DFT results

A N atom occupying an O lattice site (2-fold site) in SrH₂PbO₂Br₂ in Cm, #8 (site fraction 1/16) was studied in r²SCAN, where its total spin magnetic moment of the cell equals 1 μB.
Within HSE06, the (101) surface of CoPd2Al3 in P4/mmm (11.1 Å film) is found to have a density of states within about 0.2 eV of the Fermi energy of 0.284 states/eV per atom, a spin polarization near the Fermi level of 4.07 % and a maximum atom-resolved spin moment of 1.560 μB.
InGa3P3Sb in P3m1 was studied in HSE06 (remark: doubtful: it includes the strain energy of another functional's geometry), where its formation energy equals -0.33 eV atom⁻¹.
Within r²SCAN, Ta₆FeIr in Pm3̄, #200 is found to have an atomic volume of 16.6 Å^3/atom.
CsPb2Cl5 in Immm was studied in r2SCAN+rVV10, where its formation energy equals -1.69 eV atom⁻¹.
Within r²SCAN, the CaBi (101̄0) surface in P6₃/mmc, #194 (film thickness 16.8 Å) (remark: doubtful) is found to have a density of states within about 0.2 eV of the Fermi energy of 0.280 states/eV per atom.
Within r2SCAN+SOC, a neutral Ta vacancy (next to 5 Al, 7 Cu, 3 Ta and 1 W) in Ta3WCu4Al4 in Cm (36-atom cell, from the pure elements) (remark: doubtful: it includes the strain energy of another functional's geometry) is found to have an E_form of 3.75 eV.
Within HISS, Fe₈Co₂Si in C2/m, #12 is found to have a calculated band gap of 0.00 eV.
CoRe₂O₈ in P3̄, #147 was studied in r2SCAN+rVV10, where its a-axis length equals 5.681 angstrom and its lattice parameter c equals 5.888 angstrom.
Within PBEsol, CuAgZnBr₄ in P222, #16 is found to have a formation energy of -0.63 eV atom⁻¹.
Within PBEsol, the NbVMo₂B₄ (010) surface in Amm2, #38 (film thickness 6.3 Å) is found to have a density of states within about 0.2 eV of the Fermi energy of 0.698 states/eV per atom.
Cl substituting for O (4-fold site) in Na4MoN2O2 in P-1 (1 in 8) was studied in LDA, where its total spin magnetic moment of the cell equals 1 μB and its maximum atom-resolved spin moment equals 0.567 μB.